Computed values

HISS run on zinc-blende GaAs [F-43m], Cu on Ga's site next to interstitial H, net spin 1 μB at charge 0 and 0 μB at charge -1 (remark: such values missed their lab check) finished: effective vibrational energy ħΩ of the charge 0 state along the 0/-1 configuration coordinate = 14 meV, E(q = -1, Req of q = 0) − E(q = -1, Req of q = -1) = 0.12 eV, dimensionless Huang–Rhys coupling constant S for the defect relaxing in charge state -1 from its charge 0 geometry = 7.8, effective vibrational energy ħΩ of the charge -1 state along the 0/-1 configuration coordinate = 15 meV, 0 K emission peak width (FWHM) for capture of a CBM electron by the 0 charge state = 0.11 eV